Compound  Symmetry  Case  Functional  Lowest optical phonon at the zone centre (negative if imaginary) [cm⁻¹]
orthorhombic Pt<sub>4</sub>AgTiCu<sub>4</sub>  Pmmm, no. 47  at 10 GPa  PET-OMat-S (machine-learned potential)  41.24
orthorhombic Ta<sub>2</sub>Cu  Fmmm, no. 69  -  vdW-DF3-opt1  86.41
Fe2Pd  Cmmm  -  EAM (force field)  127.8
trigonal NaIrS<sub>2</sub>  P-3m1, no. 164  -  HSE  114.0